DFT results

r2SCAN+D4 predicts that CdGaAlSe4 (I-4) has an orientationally averaged effective hole mass (harmonic average) of 0.970 m_e.
DFT (PBE) predicts that MnSO4 (manganese sulphate) (Cmcm) (biaxial ε_∥ = +0.75%, (100) plane) has an orientationally averaged effective hole mass (harmonic average) of 1.274 m_e, a maximum spin magnetic moment on a single atom of 4.546 μ_B, an energy difference ΔE with respect to the unstrained lattice of 0.138 meV atom⁻¹ and a mean in-plane stress σ_∥ (positive = tensile) of 0.635 GPa. As measured, unstrained MnSO4 (orthorhombic, Cmcm) has an ordered moment of 4.8 μB (for Mn, 4.2 K).
DFT (LDA) gives ScAlO3 (R32) (remark: doubtful) an orientationally averaged effective hole mass (harmonic average) of 1.766 m_e.
DFT (PBEsol) gives Li5AgO2S (P4/mmm) (ε_[100] = -1.5%, uniaxial) (remark: doubtful) an orientationally averaged effective hole mass (harmonic average) of 1.103 m_e.
DFT (r2SCAN) predicts that PbCl2-type calcium difluoride (ε_[010] = -2%, uniaxial) (remark: doubtful) has an orientationally averaged effective hole mass (harmonic average) of 2.297 m_e.
DFT (r2SCAN) predicts that KLaTi2O6 (Fm-3m) (using the KLaHf2O6 cell parameters) (remark: doubtful) has an orientationally averaged effective hole mass (harmonic average) of 1.407 m_e.
PBE+D3(BJ) predicts that HfSn3S2Se6 (P3m1) (under biaxial strain of +1.6% in the (0001) plane, other dimensions fixed) (remark: doubtful) has an orientationally averaged effective hole mass (harmonic average) of 0.565 m_e.
DFT (r2SCAN) gives laffittite (AgHgAsS3) (biaxial ε_∥ = -3%, (001) plane) an orientationally averaged effective hole mass (harmonic average) of 1.000 m_e, an energy difference ΔE with respect to the unstrained lattice of 9.163 meV atom⁻¹ and a mean in-plane stress σ_∥ (positive = tensile) of -2.095 GPa.
DFT (PBEsol) gives Sc2In3Al2N7 (R3m) (ε_[0001] = +1%, uniaxial) an orientationally averaged effective hole mass (harmonic average) of 0.583 m_e, an energy difference ΔE with respect to the unstrained lattice of 1.249 meV atom⁻¹ and a σ_uniaxial (tensile > 0) of 3.826 GPa.
DFT (PBEsol) predicts that LaYAl2O6 (R32) (remark: doubtful) has an orientationally averaged effective hole mass (harmonic average) of 0.972 m_e.
r2SCAN+D3(BJ) predicts that Li4GeO4 (lithium orthogermanate) (Cmcm) has an orientationally averaged effective hole mass (harmonic average) of 1.971 m_e.
revTPSS gives SnSi3O8 (Cmmm) an orientationally averaged effective hole mass (harmonic average) of 1.354 m_e.
DFT (PBEsol) predicts that ZnSn2GeO4 (Cm) (remark: doubtful) has an orientationally averaged effective hole mass (harmonic average) of 1.377 m_e.
PBE+D3(BJ) predicts that W3MoSe4Te4 (Pmm2) (ε_[001] = +1%, uniaxial) has an orientationally averaged effective hole mass (harmonic average) of 1.176 m_e, an energy difference ΔE with respect to the unstrained lattice of 0.975 meV atom⁻¹ and a σ_uniaxial (tensile > 0) of 1.451 GPa.
DFT (PBE) predicts that MnSiCO (Cm) (biaxial ε_∥ = +0.75%, (001) plane) has an orientationally averaged effective hole mass (harmonic average) of 1.220 m_e, a maximum spin magnetic moment on a single atom of 4.078 μ_B, an energy difference ΔE with respect to the unstrained lattice of 1.212 meV atom⁻¹ and a mean in-plane stress σ_∥ (positive = tensile) of 2.445 GPa.
DFT (PBEsol) predicts that buetschliite (K2CaC2O6) (remark: doubtful) has an orientationally averaged effective hole mass (harmonic average) of 2.189 m_e.